Formula & Symmetry & Theory & Volume per atom [Å³ per atom] \\
\hline
LaYC2As & P4/mmm & r2SCAN & 20.3 \\
RbCuS4 & C2/c & r2SCAN & 25.2 \\
Cu2CdGe5S12 & I-4, No. 82 & r2SCAN & 21.8 \\
LiLuF4 & I41/a, No. 88 & r2SCAN & 11.4 \\
Fe3Sb & Pm-3n, No. 223 & r2SCAN & 14.0 \\
La4Bi2MgO4 & Cmce & r2SCAN & 21.3 \\
Ca8Pt & Fm-3m & r2SCAN & 39.5 \\
Cs6RhPd23Te12 & Immm, No. 71 & r2SCAN & 25.7 \\
LiCu2Te2 & Pmma & r2SCAN & 21.6 \\
Cr3Nb9S16 & P21 & r2SCAN & 17.6 \\
LaAlBr6 & P-1, No. 2 & r2SCAN & 39.1 \\
Pb2ZrO4 & P42/mbc, No. 135 & r2SCAN & 18.3 \\
CuMg14AlO16 & Pmmm & r2SCAN & 9.3 \\
Rh3GaSb & Pnma, No. 62 & r2SCAN & 16.2 \\
V3(PO4)2 & P21/c, No. 14 & HSE06 & 13.0 \\
KTi2OTe2 & P4/mmm, No. 123 & r²SCAN+rVV10 & 23.2 \\